1. Si, substitutional Al atom complexed with a substitutional Ga atom (AlSi–GaSi), charge -1, spin 1/2, about C3v symmetry, nucleus: Si with 4 Si at 2.35 to 2.36 Å, 6.09 Å from the atom with the most spin, mean of 3 alike: r2SCAN on HSE06 geometries spin density integrated over the atom's Voronoi cell 0.026 electrons